Computed values

rev-vdW-DF2 run on CH4 on I-precovered Ru(0001) (5.9 I/nm²), slab cell with a surface area of 1.02 nm² finished: intra-adsorbate C–H bond length = 1.10 Å
rev-vdW-DF2 run on SiI3CH3 adsorbed on Si-terminated tetragonal WSi2(112) finished: intra-adsorbate C–H bond length = 1.10 Å, intra-adsorbate C–Si bond length = 1.87 Å, d_max(Si-I) within the adsorbate = 2.50 Å
rev-vdW-DF2 run on Co(CH2CHCH2)(CO)2 on the mixed aluminum/cobalt-terminated CoAl (110) surface finished: intra-adsorbate C–H bond length = 1.14 Å, intra-adsorbate C–O bond length = 1.19 Å
rev-vdW-DF2 run on Rh(CH3C(O)CHC(CH2)O)(C2H4)2/Rh(111) finished: intra-adsorbate C–H bond length = 1.14 Å, d_max(Rh-O) within the adsorbate = 2.32 Å, d_max(C-O) within the adsorbate = 1.32 Å